At the HSE06 on r²SCAN geometries level, an O atom (bonded to 2 In and 1 Zn; to 2 In and 2 Zn without the defect; 2.94 Å from the defect) at interstitial H (charge -1; as a hydroxyl; nearest metals Zn at 2.5 Å, Zn at 2.5 Å, In at 2.7 Å, In at 2.9 Å and Zn at 3.0 Å) in amorphous indium zinc oxide with an atomic In:Zn ratio of 1:2 (remark: such values missed their lab check; a learned potential made the glass; it may ionize in a larger cell; metals trap two of the electrons, and in HSE06 such forms are almost never as stable as charge +1; includes a lasting rearrangement of the glass) shows a quadrupole coupling C_Q of ¹⁷O of 3.78 MHz.
At the HSE06 on r²SCAN geometries level, an O atom (bonded to 2 In and 2 Zn at 1.97 to 2.27 Å) in amorphous indium zinc oxide with an atomic In:Zn ratio of 5:1 (quenched, defect-free, sample ID 3) (remark: such values missed their lab check; a learned potential made the glass) shows a quadrupole coupling C_Q of ¹⁷O of -2.70 MHz.